Calculated properties

We ran r²SCAN on Ni$_{4}$SnAs$_{3}$ (Imm2) and found that its signed spin polarisation of the current (majority +, minority −) is 0.00 %, its ω$_{p}$,min over all directions is 4.65 eV, its highest Drude plasma frequency along any direction is 5.69 eV, its resistivity–mean free path product is 11.7 10⁻¹⁶ Ω m², its (ρλ)_min (best transport axis) is 10.3 10⁻¹⁶ Ω m² and its worst-axis ρλ product is 13.8 10⁻¹⁶ Ω m².
When Pt$_{5}$ZnAl$_{2}$ (Cmmm) is calculated with r²SCAN, the signed spin polarisation of the current (majority +, minority −) is 0.00 %, the ω$_{p}$,min over all directions is 2.76 eV, the highest Drude plasma frequency along any direction is 3.58 eV, the resistivity–mean free path product is 33.4 10⁻¹⁶ Ω m², the (ρλ)_min (best transport axis) is 26.9 10⁻¹⁶ Ω m² and the worst-axis ρλ product is 38.3 10⁻¹⁶ Ω m².